DFT results

compound  case  functional  remark  result
amorphous SiO2 surface with 4.1 OH groups per nm²  loss peak (mostly the symmetric C-H stretch of CH3 bonded to C) in the infrared difference spectrum (after less before, reacting groups only, field normal to the surface, 20 cm-1 line width) of the step O-H* + O-Hf(NEtMe)3* → (O)2Hf(NEtMe)2* + HNEtMe (earlier: Hf(NEtMe)4 binds at O-H and loses NEtMe as HNEtMe), in-plane cell area of 1.5 nm²  r2SCAN+rVV10  such values missed their lab check in r2SCAN+rVV10; one small patch, and a learned potential made the glass; the product may have lower forms  harmonic frequency ω 3014 1/cm
clean 2×1-reconstructed Si(001) surface  band of the antisymmetric deformation of SnH3 bonded to Si (2 modes per cell) at the reacting site after the step SnH4(g) → SnH3* + H* (at the two atoms of one dimer (bare Si and bare Si)), in-plane cell area of 2.4 nm²  r2SCAN+rVV10  the product may have lower forms  intensity-weighted centroid of the harmonic frequencies 707 1/cm; harmonic freq. (deuterated, H → D) 502 1/cm